crystal, case, theory, remark, initial-state Bader charge of Hf (no core hole) [e], "Bader atomic charge q(Hf) in the core-hole final state, hole charge counted [e]", "number of electrons gained by the adsorbate on core-hole formation from Bader analysis, which overestimates the charge transfer"
amorphous HfO2 with a surface OH density of 6.7 nm⁻², "Hf atom (in C12H33HfN4; bonded to 4 N, and to 2 O of the surface) of reacted Hf(NEtMe)4 (turned into C12H33HfN4 (with H from the slab, on O)), adsorbed at an areal density of 0.42/nm²", r2SCAN on r2SCAN+rVV10 geometries, "one small patch, and a learned potential made the glass; other products may be lower", 2.47, 2.49, 0.20